When a surface Al atom (bonded to 7 Al, and to C of the adsorbate; 0.3 Å above the adsorbate-free surface's top heavy atom) beside the adsorbed product of the step CoCp2 → Co(C5H5)* + C5H5* on pristine Al(111) (surface coverage 0.91 nm⁻²) is calculated with r²SCAN on r²SCAN+rVV10 geometries (remark: the product may have lower forms), the ground-state Bader charge of Al is 0.56 e and the final-state partial charge on Al from Bader analysis, including the charge of the core hole is -0.73 e. When a freestanding (0001) thin film (t = 0.89 nm) of hexagonal rhenium (Re) (P6_3/mmc) (4-atomic-layer film with current flowing along [11-20] at 300 K) is calculated with RPBE on rescaled r²SCAN geometries (remark: not checked against measurements), the ballistic conductance per width G/W at -0.2 eV relative to the Fermi level is 15.8 G₀/nm, the ballistic conductance per width G/W at -0.1 eV relative to the Fermi level is 15.5 G₀/nm, the ballistic conductance per width G/W at +0.1 eV relative to the Fermi level is 12.1 G₀/nm and the ballistic conductance per width G/W at +0.2 eV relative to the Fermi level is 11.9 G₀/nm. We ran r2SCAN on an O atom (of a hydroxyl; neighbours Zn at 2.03 Å (which has 5 O), Zn at 2.19 Å (3 O), Zn at 2.19 Å (5 O); H at 0.977 Å; 0.98 Å from the defect) at interstitial H (charge -1; as a hydroxyl; nearest metals Zn at 2.5 Å, Zn at 2.6 Å, Zn at 2.7 Å, Zn at 2.7 Å and Zn at 2.8 Å) in indium zinc oxide (amorphous, 1 In per 3 Zn) (remark: such values missed their lab check; a learned potential made the glass; it may ionize in a larger cell; metals trap two of the electrons, and in HSE06 such forms are almost never as stable as charge +1; includes a lasting rearrangement of the glass) and found that its ¹⁷O NMR quadrupolar coupling parameter C_Q is -5.50 MHz and its quadrupolar asymmetry parameter ηQ is 0.61. When an In atom (neighbours O at 2.09, 2.10, 2.11, 2.14, 2.19 and 2.63 Å; nearest metal In at 3.22 Å; 3.15 Å from the defect) at interstitial H (charge +1; as a hydroxyl; nearest metals Ga at 2.5 Å, In at 2.5 Å, In at 2.6 Å, In at 2.6 Å and In at 3.1 Å) in indium gallium oxide (amorphous, 3 In per 1 Ga) is calculated with LAK on r²SCAN geometries (remark: such values missed their lab check, which had only other elements; a learned potential made the glass), the ¹¹⁵In quadrupolar coupling constant C_Q is 173 MHz and the quadrupolar asymmetry parameter ηQ is 0.23.